[GGA-PBEsol] orthorhombic Rh2Sn(010) surface (Pnma, No. 62), d_slab = 8.4 Å: density of states N(E) averaged over approximately E_F ± 0.2 eV = 0.891 states/eV per atom
[DFT-LDA] alpha-Ta(110) surface, d_slab = 4.6 Å: density of states N(E) averaged over approximately E_F ± 0.2 eV = 1.471 states/eV per atom